DFT results

diamond cubic Si [Fd-3m], S on Si's site next to interstitial F, charge 0, spin 1/2, about Cs symmetry, nucleus: Si with 4 Si at 2.36 to 2.37 Å, 5.88 Å from the atom with the most spin, mean of 2 alike by HSE (remark: probably depends on the cell's size; sensitive to the k-mesh; the isotropic part lacks core polarization) → eigenvalue of A(²⁹Si) closest to zero -22.1 MHz, middle principal silicon-29 HFC value by magnitude -22.2 MHz, largest-magnitude principal value of the ²⁹Si hyperfine tensor -23.1 MHz
4H-SiC, magnesium substitutional on silicon next to a fluorine substitutional on carbon, 4H polytype, charge 0, spin 1/2, on the hexagonal site of C and the quasi-cubic site of Si, about C1 symmetry, nucleus: Si with 3 C at 1.85 to 1.86 Å, with the most spin by HSE (remark: this charge is never the stable one; the isotropic part lacks core polarization) → eigenvalue of A(²⁹Si) closest to zero -253 MHz, middle principal silicon-29 HFC value by magnitude -254 MHz, largest-magnitude principal value of the ²⁹Si hyperfine tensor -437 MHz